r2SCAN meta-GGA run on tetragonal CoCeSb2 (space group #129) (remark: the magnetic order is undecided) finished: largest atomic magnetic moment = 1.38 Bohr magnetons, Js = 0.05 T, spin polarization ratio at the Fermi energy (absolute value) = 65 %
r2SCAN meta-GGA run on Li24TiNb7O32 (space group Cm) (remark: the magnetic order is undecided) finished: largest atomic magnetic moment = 0.62 Bohr magnetons, Js = 0.02 T, energy by which FM order is favored over the best competing order = 0.0 meV per magnetic atom
r2SCAN+U run on tetragonal nickel niobate (NiNb2O6) (space group #136) finished: largest atomic magnetic moment = 1.70 Bohr magnetons, Js = 0.00 T, energy by which FM order is favored over the best competing order = -4 meV per magnetic atom
r2SCAN meta-GGA run on tetragonal Ni9Hf2Mg (space group #123) (remark: the magnetic order is undecided) finished: largest atomic magnetic moment = 0.56 Bohr magnetons, Js = 0.10 T, spin polarization ratio at the Fermi energy (absolute value) = 71 %, energy by which FM order is favored over the best competing order = 5 meV per magnetic atom